Calculated properties

Crystal, Symmetry, Case, Method, Result
bcc Fe, Im-3m, -, PBEsol+DMFT, largest long-lived d-shell local moment in the paramagnetic state 1.633 μB; largest equal-time local magnetic moment of any d shell 2.273 μB
MnFeIr2Co2In2, P-4m2, -, PBEsol+DMFT, largest long-lived d-shell local moment in the paramagnetic state 3.813 μB; largest equal-time local magnetic moment of any d shell 3.939 μB
Co3PtCu4, P2/m, -, PBEsol+DMFT, largest long-lived d-shell local moment in the paramagnetic state 1.302 μB; largest equal-time local magnetic moment of any d shell 1.763 μB; quasiparticle mass enhancement 3.742
YNiIn, P-62m, -, PBEsol+DMFT, largest long-lived d-shell local moment in the paramagnetic state 0.060 μB; largest equal-time local magnetic moment of any d shell 0.998 μB; quasiparticle mass enhancement 1.106
CoAuInSb, Pmn21, -, PBEsol+DMFT, largest long-lived d-shell local moment in the paramagnetic state 0.271 μB; largest equal-time local magnetic moment of any d shell 1.430 μB; quasiparticle mass enhancement 1.414
Ba2MoWO6, Fm-3m, -, PBEsol+DMFT, largest long-lived d-shell local moment in the paramagnetic state 1.674 μB; largest equal-time local magnetic moment of any d shell 2.253 μB; quasiparticle mass enhancement 3.496
V6Zn2N, P4/mmm, -, PBEsol+DMFT, largest long-lived d-shell local moment in the paramagnetic state 0.404 μB; largest equal-time local magnetic moment of any d shell 1.956 μB; quasiparticle mass enhancement 1.444
Ti3VC2P2, P3m1, -, PBEsol+DMFT, largest long-lived d-shell local moment in the paramagnetic state 0.199 μB; largest equal-time local magnetic moment of any d shell 1.787 μB; quasiparticle mass enhancement 1.141
Ti2VS4Te2, P3m1, on the lattice of W2VS4Te2, PBEsol+DMFT, largest long-lived d-shell local moment in the paramagnetic state 0.850 μB; largest equal-time local magnetic moment of any d shell 2.066 μB; quasiparticle mass enhancement 1.614
Sc2RuAu, P4/mmm, -, PBEsol+DMFT, largest long-lived d-shell local moment in the paramagnetic state 0.045 μB; largest equal-time local magnetic moment of any d shell 1.442 μB; quasiparticle mass enhancement 1.035
orthorhombic MnCoSi, Pnma, +1% biaxial strain in the (001) plane, PBEsol+DMFT, largest long-lived d-shell local moment in the paramagnetic state 2.665 μB; largest equal-time local magnetic moment of any d shell 3.043 μB
Y3Co7Pt2, R-3m, -, PBEsol+DMFT, largest long-lived d-shell local moment in the paramagnetic state 0.539 μB; largest equal-time local magnetic moment of any d shell 1.544 μB; quasiparticle mass enhancement 1.849
MnSn6, Cmcm, -, PBEsol+DMFT, largest long-lived d-shell local moment in the paramagnetic state 3.514 μB; largest equal-time local magnetic moment of any d shell 3.664 μB
NiTa2Cl12, P-1, -3.6% uniaxial strain along [100], PBEsol+DMFT, largest long-lived d-shell local moment in the paramagnetic state 1.862 μB; largest equal-time local magnetic moment of any d shell 1.902 μB
Zr3PdSi3, C2/m, -, PBEsol+DMFT, largest long-lived d-shell local moment in the paramagnetic state 0.002 μB; largest equal-time local magnetic moment of any d shell 0.782 μB; quasiparticle mass enhancement 1.003
LaNiO3, Imma, -1.5% biaxial strain in the (001) plane, PBEsol+DMFT, largest long-lived d-shell local moment in the paramagnetic state 0.530 μB; largest equal-time local magnetic moment of any d shell 1.338 μB; quasiparticle mass enhancement 2.582